First-principles data

cubic HfRuRhGa (F-43m, No. 216) by SCAN → DOS within ~0.2 eV of E$_F$ 0.083 states/eV per atom
cubic Cs$_2$PoCl$_6$ (Fm-3m, No. 225) by r²SCAN → V/N 33.6 Å^3/atom
trigonal tellurium (Te) (P3$_1$21, No. 152) by HSE → softest optical mode frequency at q = 0 (negative if unstable) 82.97 cm-1
tetragonal Cu$_4$TiTe$_4$ (I-42m, No. 121), -0.75% uniaxial strain along [110] by DFT-LDA → V/N 22.6 Å^3/atom
monoclinic SrOCl (C2/m, No. 12) by rVV10 → calculated lowest direct band-gap energy E$_{dir}$ 2.544 eV
hexagonal ZnMoN$_2$ (P6$_3$/mmc, No. 194) by GGA-PBEsol → softest optical mode frequency at q = 0 (negative if unstable) 67.33 cm-1, average electronic part of the relative permittivity 14.23, orientation-averaged phonon thermal conductivity at room temperature 12.89 W/(m·K), κ$_L$ perpendicular to c at room temperature 16.80 W/(m·K), κ$_L$ along the c axis at room temperature 5.067 W/(m·K), isotropic average of the lattice thermal conductivity tensor at room temperature in the absence of isotopic disorder 13.92 W/(m·K)
monoclinic InBiS (P2$_1$/m, No. 11) by GGA-PBEsol (remark: without LO-TO splitting) → maximum zone-center phonon frequency (no LO-TO splitting) 281 cm-1
Cd5SeTe4 (R3m), on the lattice of Hg5SeTe4 by r²SCAN → softest optical mode frequency at q = 0 (negative if unstable) 21.61 cm-1